Computed values

With HSE, we obtain for a Cd substitutional on Ga (site 1 of 4) in InGa₄NAs₄ [R3m, #160] (substituted fraction x = 1/16) a calculated energy gap between occupied and unoccupied states of 0.000 eV. With r²SCAN, we obtain for a Zn substitutional on Hg (site 2 of 3) in ordered Cd₀.₅Hg₀.₅Se₀.₅Te₀.₅ [P1, #1] (substituted fraction x = 1/9) a calculated energy gap between occupied and unoccupied states of 0.166 eV. Calculations on a neutral S-on-Sb antisite (next to 3 S and 3 Te) in Ge2Sb4S3Te5 [Cm] (42-atom cell) with revTPSS yield a calculated energy gap between occupied and unoccupied states of 0.000 eV. With PBE0, we obtain for an O substitutional on N (site 2 of 4) in SnSi₂N₄ [Cc, #9] (substituted fraction x = 1/16) a calculated energy gap between occupied and unoccupied states of 1.647 eV, a total spin magnetic moment of the cell of 1 μB and a maximum site-projected spin moment of 0.316 μB.